Within PBEsol, a (101)-oriented surface of MnIr₂Al₃ intermetallic in P4/mmm, No. 123 (11.2 Å film) is found to have a surface energy of 2.74 J/m². pyrite-type GeN2 in Pa-3 was studied in MACE-MPA-0+D3(BJ) (machine-learned potential), where its volume equals 8.8 Å³ per atom. Within PET-MAD-S 1.6 (machine-learned potential), the lithium yttrium arsenide Li₃YAs₂ in P-3m1, No. 164 is found to have an energy of formation of -1.16 eV per atom. the magnesium lutetium titanium oxide MgLu₂TiO₆ in P2₁/c, No. 14 was studied in HSEsol, where its computed widest gap near the Fermi level equals 5.099 eV and its computed gap between filled and empty levels equals 5.099 eV. BCsH₄ in F-43m, No. 216 was studied in PET-OMAD-S (machine-learned potential), where its volume equals 15.6 Å³ per atom. Within MVS, Pt₂SSe₅V in Cm, No. 8 is found to have a net moment of 0.11 μB per atom. Within HSE06, CuO₄S(101) surface in P-42c, No. 112 (11.8 Å film) (remark: doubtful) is found to have an electron affinity of 7.58 eV. Cs2CuAuI6 in I4/mmm was studied in vdW-DF2 (remark: doubtful), where its hole mass (harmonic mean over directions) equals 1.222 m_e.